When LuCaSi2 (Amm2, orthorhombic) is calculated with r2SCAN, the formation energy is -0.7 eV per atom. We ran PBEsol on Bi2TeO6 (Cmce, orthorhombic) (uniaxially strained by +1% along [010]) and found that its computed band gap is 1.4 eV. When PtSnO4 (I41md, tetragonal) is calculated with HSE06, the lattice constant a is 6.555 Å, the lattice constant c is 6.366 Å, the density is 9.172 g/cm³ and the mean distance to the nearest neighbour is 2.001 Å. We ran SCAN on In2Ba2O5 (C2/m, monoclinic) (remark: doubtful: it includes the strain energy of another functional's geometry) and found that its formation energy is -2.3 eV per atom. When Sn2ZrTe6 (P-3m1, trigonal) is calculated with rev-vdW-DF2, the bulk modulus is 24 GPa. We ran r2SCAN on CoRu3Ta4 (I4/mmm, tetragonal) and found that its density of states within about 0.2 eV of the Fermi level is 0.715 states/eV per atom, its spin polarisation near the Fermi level is -6.87 % and its largest spin moment on one atom is 1.629 μB. When rutile-type WO2 is calculated with RPA@r²SCAN, the formation energy is -1.9 eV per atom. Measurements on WO2 (P21/c) find a formation enthalpy of -580 kJ/mol, or -2 eV/atom (298 K). We ran PET-OMAD-S (machine-learned potential) on Li8Si (I4/mmm, tetragonal) and found that its volume is 17 Å³ per atom.